At the rev-vdW-DF2 level, a 6-atom Ag cluster on the bare InP(110) surface (most favorable adsorption geometry found, cluster unreacted with the surface) (remark: the same calculation in r2SCAN+rVV10 missed its lab check; includes a change of depth between the clusters; a larger cell may hold a lower, longer shape) shows a splitting energy into 4-atom + 2-atom adsorbed clusters of -0.04 eV.